Task: estimate the r2SCAN+rVV10 result for Ca(OH)Cl (P6_3mc).
Answer: elastic shear modulus 23 GPa and elastic modulus 61 GPa

Task: estimate the r2SCAN+U result for AuCrO4 (P-1).
Answer: elastic shear modulus 59 GPa and elastic modulus 152 GPa

Task: estimate the r2SCAN result for Rb3AuSn4 (Pmmn).
Answer: elastic shear modulus 8 GPa and elastic modulus 21 GPa

Q: What does r2SCAN+rVV10 give for PbTi(BO3)2 (R-3)?
A: The elastic shear modulus is 56 GPa and the elastic modulus is 147 GPa.

Task: estimate the r2SCAN+U result for Ca5V3O12 (P2_12_12_1).
Answer: elastic shear modulus 32 GPa and elastic modulus 80 GPa

Task: estimate the r2SCAN result for Nb3Fe8Al (P3m1).
Answer: elastic shear modulus 87 GPa and elastic modulus 220 GPa

Q: What does r2SCAN give for Sc3P2 (Pnma) (no spin)?
A: The elastic shear modulus is 63.5 GPa and the elastic modulus is 157 GPa.

Q: What does r2SCAN+rVV10 give for Si3Te2Se (P-3m1)?
A: The elastic shear modulus is 51 GPa and the elastic modulus is 119 GPa.

Task: estimate the r2SCAN result for A15 Mo3Ge (Pm-3n).
Answer: elastic shear modulus 127 GPa and elastic modulus 327 GPa

Task: estimate the r2SCAN+rVV10 result for half-Heusler TiPtSn.
Answer: elastic shear modulus 64.2 GPa and elastic modulus 169 GPa

Q: What does r2SCAN give for MgGaAlS4 (I-4)?
A: The elastic shear modulus is 24 GPa and the elastic modulus is 61 GPa.

Task: estimate the r2SCAN result for Sr3Rh4Pb13 (Pm-3n).
Answer: elastic shear modulus 25 GPa and elastic modulus 67 GPa